First-principles data

formula	space group	case	method	remark	result
ZnCdHg2S4	I-42m, No. 121	-	DFT-r2SCAN	-	electric field gradient V_zz at Hg -3.95 ×10²¹ V/m²; quadrupole asymmetry parameter for mercury 0.00; magnitude of e²qQ/h at the Hg site 37.0 MHz; highest nuclear quadrupole resonance frequency of mercury 18.5 MHz
LaV2O6(IO3)	Pbcm	Ni on V's site, site 4c at 0.47 0.25 0	DFT-HSE06	-	ε(2+/1+) − E_v 0.28 eV; E_c − ε(2+/1+) 3.67 eV; ε(1+/0) − E_v 1.80 eV; E_c − ε(1+/0) 2.16 eV
Cu3Ta7O19	P63/m	holes	DFT-HSE06	-	thermoelectric power (TEP) at 600 K with doping of 1e+18 per cubic centimetre 751 μV K⁻¹; thermoelectric power (TEP) at 600 K with doping of 1e+19 per cubic centimetre 553 μV K⁻¹; thermoelectric power (TEP) at 600 K with doping of 1e+20 per cubic centimetre 356 μV K⁻¹; thermoelectric power (TEP) at 600 K with doping of 1e+21 per cubic centimetre 164 μV K⁻¹
Al3IrSc2	R-3m, No. 166	-	DFT-r2SCAN	-	magnitude of e²qQ/h at the Ir site 102 MHz; highest nuclear quadrupole resonance frequency of iridium 50.9 MHz
PbK4O4	P-1, No. 2	holes in the valence band	r2SCAN with spin–orbit coupling	The holes are so heavy that they may hop rather than move in bands, which the calculation assumes	peak τ-scaled power factor σS²/τ at 300 K 4.7 ×10¹⁰ W/(m K² s); peak τ-scaled power factor σS²/τ at 600 K 4.6 ×10¹⁰ W/(m K² s); peak τ-scaled power factor σS²/τ at 900 K 4.3 ×10¹⁰ W/(m K² s)
molybdenum sulfoselenide	P-6m2, No. 187	-	r2SCAN with spin–orbit coupling	The undoped crystal's own electrons and holes change the coefficient by 10 μV/K or more up to 10¹⁸ per cm³ at 600 K and up to 10¹⁹ at 900 K, and the second set's often at heavier doping and lower temperature too. Those values hang on the gap, and on giving electrons and holes the same relaxation time. r2SCAN usually makes a gap too narrow. HSE06 gives these bands a gap of 0.97 eV	Seebeck coefficient at zero doping and 300 K with 1/τ(E) ∝ DOS(E) 281 μV K⁻¹; Seebeck coefficient at zero doping and 600 K with 1/τ(E) ∝ DOS(E) -34 μV K⁻¹
Au5Mn2	C2/m, No. 12	-	DFT-r2SCAN	-	width of the hyperbolic region 0.00 eV
Sr2TeF2	I4/mmm, No. 139	N on the Te site, in the growth limit that most favours this defect	r2SCAN with HSE06 band edges	-	defect formation energy at the valence band maximum (q = +2) 0.65 eV
CdBe4Te5	I-4m2	electrons	HSE06 with spin–orbit coupling	-	peak τ-scaled power factor σS²/τ at 300 K under the constraint abs(S) ≥ 100 μV K⁻¹ 9.4 ×10¹⁰ W/(m K² s)
Cu2HgO4	I41/a	Gd on Hg's site, in equilibrium with the phases into which the crystal would decompose	r2SCAN with HSE06 band edges	further charges may be stable	defect formation energy at the valence band maximum (q = +1) -1.41 eV
VTiSe4	C2/m, No. 12	-	r2SCAN with spin–orbit coupling	-	m_orb(Ti) for M ∥ [0.46 0 1] -0.002 μ_B; m_orb(V) for M ∥ [0.46 0 1] -0.030 μ_B; m_orb(Ti) for M ∥ [−0.40 0 1] 0.002 μ_B; m_orb(V) for M ∥ [−0.40 0 1] -0.023 μ_B
NaH6TeO6F	R3, No. 146	-	r2SCAN+rVV10	-	r.m.s. amplitude of thermal vibration of O along the c-axis at T = 298 K 0.112 angstrom; r.m.s. amplitude of thermal vibration of O transverse to the c-axis at T = 298 K 0.115 angstrom; r.m.s. amplitude of thermal vibration of F along the c-axis at T = 298 K 0.132 angstrom; r.m.s. amplitude of thermal vibration of F transverse to the c-axis at T = 298 K 0.115 angstrom
Fe5WHf2B2	P4/mbm, No. 127	-	DFT-r2SCAN	-	relative energy of the lowest-lying non-altermagnetic spin structure (lowest altermagnet taken as zero) 0.6 meV per magnetic atom
SnZnLi2S4	Pc, No. 7	-	DFT-r2SCAN	-	square root of the per-axis mean-square displacement (MSD) of Li at 298 K 0.143 angstrom; square root of the per-axis mean-square displacement (MSD) of Zn at 298 K 0.116 angstrom; square root of the per-axis mean-square displacement (MSD) of Sn at 298 K 0.100 angstrom; square root of the per-axis mean-square displacement (MSD) of S at 298 K 0.111 angstrom
Ca2InN2	C2/m	-	DFT-r2SCAN	-	net spin moment 0.00 μ_B/atom
NbCa2O4	Pbam, No. 55	-	DFT-r2SCAN	-	average atomic basin volume of calcium from Bader analysis 11.5 Å³; average atomic basin volume of niobium from Bader analysis 10.6 Å³; average atomic basin volume of oxygen from Bader analysis 13.8 Å³
Mo2Cs3Cl9	P6_3/mmc, No. 194	-	r2SCAN with spin–orbit coupling	-	magnetic anisotropy constant K 0.015 MJ/m³; anisotropy energy E_ani 0.019 meV per magnetic atom
Ru4VZr3	P4/mmm, No. 123	-	r2SCAN with spin–orbit coupling	-	magnetic anisotropy constant K 0.088 MJ/m³; anisotropy energy E_ani 0.072 meV per magnetic atom
Pt2La	P6/mmm, No. 191	-	r2SCAN with spin–orbit coupling	-	magnetic anisotropy constant K 1.24 MJ/m³; anisotropy energy E_ani 0.27 meV per magnetic atom; spin magnetisation 0.05 T
amorphous Ni–Y alloy (77 at.% Ni and 23 at.% Y)	-	-	DFT-r2SCAN	a learned potential made the glass; the density missed its lab check	mean coordination by solid-angle shells 11.547; mean bond length by solid-angle shells 2.693 Å
IrGaCl6	C2, No. 5	recoil-free γ-ray resonance absorption by iridium-193	r2SCAN+rVV10	-	electric quadrupole splitting at the iridium nucleus 0.14 mm/s; electric field gradient V_zz at Ir 0.85 ×10²¹ V/m²; quadrupole asymmetry parameter for iridium 0.52
Pt2Ca2Ge	Fdd2, No. 43	-	DFT-r2SCAN	-	electric field gradient V_zz at Pt 32.0 ×10²¹ V/m²; quadrupole asymmetry parameter for platinum 0.81
AuCoZr4	P4/mcc, No. 124	recoil-free γ-ray resonance absorption by gold-197	DFT-r2SCAN	-	electric quadrupole splitting at the gold nucleus -0.20 mm/s; electric field gradient V_zz at Au -1.89 ×10²¹ V/m²; quadrupole asymmetry parameter for gold 0.00
Y4CoIn3	P4/mmm	-	r2SCAN with spin–orbit coupling	-	magnetic anisotropy constant K -0.14 MJ/m³; anisotropy energy E_ani -0.18 meV per magnetic atom
R-3m PtTe (0001)/Pnnm FeSe2 (010)	-	-	r2SCAN+rVV10 with HSE06 band edges	this method failed a lab check: a barrier's change between two metals on one substrate	φ_Bn 1.05 eV; φ_Bp 0.50 eV
CaSO4·2H2O gypsum	-	holes in the valence band	HSE06 with spin–orbit coupling	The holes are so heavy that they may hop rather than move in bands, which the calculation assumes	thermoelectric power (TEP) at 900 K with doping of 1e+18 per cubic centimetre 910 μV K⁻¹; thermoelectric power (TEP) at 900 K with doping of 1e+19 per cubic centimetre 711 μV K⁻¹; thermoelectric power (TEP) at 900 K with doping of 1e+20 per cubic centimetre 513 μV K⁻¹; thermoelectric power (TEP) at 900 K with doping of 1e+21 per cubic centimetre 315 μV K⁻¹
cubic ruthenium diselenide	-	structure from r2SCAN relaxation	G₀W₀@PBE	-	computed minimum vertical gap between the valence and conduction bands 0.88 eV
IrCo2Mo	Cmcm, No. 63	-	r2SCAN with spin–orbit coupling	-	magnetic anisotropy constant K 4.16 MJ/m³; anisotropy energy E_ani 0.65 meV per magnetic atom
Sr2ZnHfS5	Cmc21	-	r2SCAN with spin–orbit coupling	-	Seebeck coefficient at zero doping and 600 K with 1/τ(E) ∝ DOS(E) -826 μV K⁻¹
GaAu2LaSi	P4/nmm, No. 129	-	DFT-r2SCAN	-	electric field gradient V_zz at Si 0.64 ×10²¹ V/m²
Eu/AlAs (001) contact	-	-	r2SCAN with HSE06 band edges	this method failed a lab check: a barrier's change between two contacts on one III–V crystal; this method failed a lab check: a barrier's change between two nitrides or other such compounds on Si or Ge	φ_Bn 0.37 eV
protonated hexatitanate	C2/m, No. 12	evaluated at temperature T = 300 K	DFT-r2SCAN	-	median τ of heat-carrying phonons along the direction of lowest κ 12 ps